{"compound": "SrV2O6", "space_group": "Pnma, no. 62", "method": "HSE06", "calculated band gap E_g [eV]": 4.3}
{"compound": "KGdThTe6", "space_group": "Amm2, no. 38", "method": "HSE06", "calculated band gap E_g [eV]": 0.4}
{"compound": "alpha-PbO2-type GeO2", "method": "GW (G0W0@r2SCAN)", "calculated band gap E_g [eV]": 4.6, "measured": "GeO2 (rutile, P42/mnm): band gap 4.6 eV"}
{"compound": "CH3O3", "space_group": "P21/c", "method": "HSE06", "calculated band gap E_g [eV]": 5.2}
{"compound": "ZrCoIrGa", "space_group": "F-43m, no. 216", "method": "r2SCAN", "calculated band gap E_g [eV]": 0.0}
{"compound": "CaBiO2(NO3)", "space_group": "Imm2", "method": "r2SCAN+rVV10", "calculated band gap E_g [eV]": 2.8}
{"compound": "TmBi2O4I", "space_group": "P4/mmm, no. 123", "method": "HSE06", "remark": "4f levels left out", "calculated band gap E_g [eV]": 2.2}
{"compound": "K2Ca3F8", "space_group": "C2/m", "method": "HSE06", "calculated band gap E_g [eV]": 8.5}